When the gas-phase DI channel e⁻ + CF$_3$CF=CH$_2$ → 2e⁻ + CF$_3$CCH$_2$ + F⁺ (parent molecule: 2,3,3,3-tetrafluoropropene) is calculated with PBE0-D3(BJ)//ωB97X-D3(BJ), the thermodynamic energy threshold E$_{thr}$ at 0 K is 22.61 eV.
When an In-site vacancy in bixbyite indium(III) oxide (Ia$\bar{3}$, No. 206) (on the In site with 6 O neighbours at a mean 2.19 Å, net spin 3 μB at charge +2 and 2 μB at charge +1) is calculated with r2SCAN meta-GGA (remark: the same atoms are lower as another defect; the spin is unsure; one charge would lose its carrier to a band; such energies were too low in their lab check), the vertical PL energy, conduction band electron captured by the defect at q = +2 is 1.29 eV.
We ran optB88-vdW//rev-vdW-DF2 on dissociation of adsorbed SiFI into SiF* and I* on Si-terminated NiSi$_2$(111) (remark: the same calculation in rev-vdW-DF2 missed its lab check; no saddle, as the path falls straight to the products; the top lies below the separated reactants or products) and found that its energy barrier of the proposed pathway from the adsorbed reactant is -0.01 eV.
We ran transition-state theory on ωB97M-V//r2SCAN+rVV10 on the reaction O-H* + HfCl4 → O-HfCl3* + HCl on OH-terminated 4H-SiC(0001) (one OH per surface Si atom) (0.98 nm² cell, gas at 10 Pa) (remark: r2SCAN+rVV10 missed its lab check on sticking probabilities; an unconfirmed saddle; on the hexagonally stacked one of this polytype's two terraces; with estimated vibrations) and found that its Arrhenius activation energy referenced to the adsorbed state at 250 °C is 0.48 eV, its log k (base 10, k in s⁻¹) for the surface reaction from the adsorbed state at 250 °C is 9.3, its base-10 logarithm of the reverse rate coefficient in s⁻¹ at 250 °C is 4.3 and its log10 of the reactive sticking coefficient at 250 °C is 0.0.
When the aqueous cleavage of the Si-O bond of Si(CH3)(OH)2-OSiH3 (a cluster model of a low-k organosilicate) by water (helped by NH4⁺) (3 further explicit waters, etchant at 1 mol/L, an alternative to the lowest path found, associative path) is calculated with r2SCAN-D4/SMD//B3LYP-D4 (remark: this method missed its lab check), the Gibbs free energy of activation ΔG‡ at 25 °C for the greatest climb from the reactants or any previously reached minimum is 106.0 kJ mol⁻¹.
We ran optB88-vdW//r2SCAN+rVV10 on RuO4 adsorbed on a full inhibitor layer of ethanethiol (bound by EtSH → C2H5S* + ½ H2; 6.1 per nm²) on bare Cu(111) (1.48 nm² cell) (remark: not checked against measurements; the adsorbed precursor is ionized, so this holds only at about one per cell) and found that its molecular ΔE$_{ads}$ (negative for binding) is -1.00 eV.
When an isolated pair of neutral In and Os atoms (lowest electronic state found, relative to the separate atoms) is calculated with scalar-relativistic LDA (remark: not checked against measurements; lacks spin-orbit coupling, which matters here), the V(r = 1.8 Å) is 5.915 eV, the V(r = 2 Å) is -0.067 eV, the V(r = 2.2 Å) is -2.367 eV and the V(r = 2.4 Å) is -3.181 eV.
We ran HSE06 hybrid DFT on P1 Ti2 (P$\bar{6}$2m, No. 189) (r2SCAN structure) and found that its ρ₀λ product along a (constant mean free path approximation) is 21.4 ×10⁻¹⁶ Ω m², its product of bulk resistivity and electron mean free path for current along c, with constant mean free path is 24.3 ×10⁻¹⁶ Ω m² and its ratio λ/⟨σ⟩ of mean free path to direction-averaged conductivity (constant λ) is 22.3 ×10⁻¹⁶ Ω m².
When B2 Co3 Zr1 (R$\bar{3}$m, No. 166) is calculated with r2SCAN meta-GGA, the a$_{hex}$ is 8.343 Å and the lattice parameter c (hexagonal setting) is 8.994 Å.
We ran rev-vdW-DF2 on the reaction Rh(CO)* → Rh* + CO* on Si-terminated MnP-type RhSi(011) (axes b < a < c) (remark: this method missed its lab check) and found that its forward activation barrier from the adsorbed reactant is 1.24 eV.
We ran detailed balance with unit sticking on rev-vdW-DF2 on Al(C$_2$H$_5$)Br$_2$ on Al-terminated Al$_3$Ti(110) (remark: this method missed its lab check on binding energies; some starts fell apart, so it may be short-lived) and found that its log10 of the thermal desorption rate constant k$_{des}$ in s⁻¹ at 200 °C is -2.1, its log10 of the thermal desorption rate constant k$_{des}$ in s⁻¹ at 300 °C is 1.3 and its log10 of the thermal desorption rate constant k$_{des}$ in s⁻¹ at 400 °C is 3.7.
We ran ωB97M-V/SMD//B3LYP-D4 with no outer waters on the aqueous conversion of [MoO2(C2H3O2)(C2H4O2)(OH)(H2O)] (distorted octahedral, singlet, ligand bound by 2 carboxyl O, protonated at carboxyl O) to [MoO2(C2H3O2)(C2H4O2)(OH)] (octahedral, singlet, ligand bound by 3 carboxyl O, protonated at carboxyl O) (balanced by liquid water; ligand, in any protonation state: acetate) (remark: not checked against measurements) and found that its Gibbs energy change under standard-state conditions at 25 °C is -13.2 kJ mol⁻¹.